DFT results

Crystal, System, Functional, Remark, "log10 of the gas-surface reaction rate per open site in s⁻¹ at 1 Torr and 25 °C, gas phase as the initial state", "log10 of the gas-surface reaction rate per open site in s⁻¹ at 1 Torr and 250 °C, gas phase as the initial state", "log10 of the gas-surface reaction rate per open site in s⁻¹ at 1 Torr and 600 °C, gas phase as the initial state"
α-quartz SiO2(0001) with a geminal silanol density of 9.7 × 10^14 OH/cm², "etch step (*O)SiF3 + HCl(g) → *OH + SiClF3(g) (HCl breaking the last Si-O back bond; once the site has reacted with 1 HF), 1.44 nm² slab cell", transition-state theory on RPBE//r2SCAN+rVV10, r2SCAN+rVV10 missed its lab check on barriers, -30.0, -16.2, -8.8